DFT results

Formula, Method, Strongest Raman line [cm-1]
D03 Cu3Al, r2SCAN meta-GGA, 166